{"formula": "Zn2Ag3Sr", "sg": "Cmcm", "xc": "r2SCAN", "nearest neighbours (Ag–Zn) [Å]": 2.63, "nearest neighbours (Sr–Ag) [Å]": 3.35}
{"formula": "TiNb2Ga2", "sg": "P4/mbm", "xc": "r2SCAN", "nearest neighbours (Ga–Ga) [Å]": 2.48, "nearest neighbours (Nb–Ga) [Å]": 2.61, "nearest neighbours (Ti–Ga) [Å]": 2.71}
{"formula": "Ni3Sr8N8", "sg": "C2/m", "xc": "r2SCAN", "nearest neighbours (Ni–N) [Å]": 1.74, "nearest neighbours (Sr–N) [Å]": 2.54}
{"formula": "AuPt2Hf", "sg": "P4/mmm", "xc": "r2SCAN", "nearest neighbours (Pt–Pt) [Å]": 2.82, "nearest neighbours (Hf–Pt) [Å]": 2.83, "nearest neighbours (Pt–Au) [Å]": 2.84}
{"formula": "Y5PdZn4", "sg": "P4/mmm", "xc": "r2SCAN", "nearest neighbours (Y–Pd) [Å]": 3.04, "nearest neighbours (Y–Zn) [Å]": 3.06}
{"formula": "CdAgCs2F6", "sg": "I4/mmm", "xc": "r2SCAN", "nearest neighbours (Ag–F) [Å]": 2.12, "nearest neighbours (Cd–F) [Å]": 2.15, "nearest neighbours (Cs–F) [Å]": 3.11}
{"formula": "RhCu3K2F12", "sg": "C2", "xc": "r2SCAN", "nearest neighbours (Cu–F) [Å]": 1.89, "nearest neighbours (Rh–F) [Å]": 1.93, "nearest neighbours (K–F) [Å]": 2.77}
{"formula": "ZrInCuTe3", "sg": "P21/m", "xc": "r²SCAN+rVV10", "nearest neighbours (Cu–Te) [Å]": 2.61, "nearest neighbours (Zr–Te) [Å]": 2.81, "nearest neighbours (In–Te) [Å]": 3.27}
{"formula": "SrEuMnO4", "sg": "I4mm", "xc": "r²SCAN+U", "nearest neighbours (Mn–O) [Å]": 1.93, "nearest neighbours (Eu–O) [Å]": 2.40, "nearest neighbours (Sr–O) [Å]": 2.40}
{"formula": "Pd5Ni", "sg": "P4/mmm", "xc": "r2SCAN", "nearest neighbours (Ni–Pd) [Å]": 2.57, "nearest neighbours (Pd–Pd) [Å]": 2.75}
{"formula": "Ba2SrPt4Sn3", "sg": "P-4m2", "xc": "r2SCAN", "nearest neighbours (Pt–Sn) [Å]": 2.67, "nearest neighbours (Sr–Pt) [Å]": 2.91, "nearest neighbours (Ba–Pt) [Å]": 3.53}
{"formula": "CoHf3C", "sg": "Cmcm", "xc": "r2SCAN", "nearest neighbours (Hf–C) [Å]": 2.28, "nearest neighbours (Hf–Co) [Å]": 2.60}